We ran PBEsol on the (100) surface of TaMo (Cmmm) (11.2 Å film) and found that its vacuum work function is 4.0 eV.